Cu2Ni2Zn4SiGe (space group P2/m) by AM05 => electronic density of states near the Fermi level (within about 0.4 eV) 0.274 states/eV per atom
Mo6PbRh (space group Pm-3) by MS-PBEl => electronic density of states near the Fermi level (within about 0.4 eV) 0.824 states/eV per atom
As2La4O4P2Pd3Pt (space group Fmm2) by DFT (PBEsol) => electronic density of states near the Fermi level (within about 0.4 eV) 0.402 states/eV per atom, excess enthalpy over a mechanical mixture of P4mm La2Pd2PAsO2 and P4mm La2Pt2PAsO2 -5.443 meV per atom
AlCaF6 (space group Fm-3m), v_Al^{0}, 32-atom cell by r2SCAN meta-GGA => electronic density of states near the Fermi level (within about 0.4 eV) 1.396 states/eV per atom